Computed values

* amorphous In-Ga-O with In:Ga = 1:1, O atom (bonded to 2 In at 2.00 to 2.04 Å), defect-free quenched configuration #4: LAK on r2SCAN geometries (remark: such values missed their lab check; a learned potential made the glass) C_Q (e²qQ/h) of ¹⁷O 5.26 MHz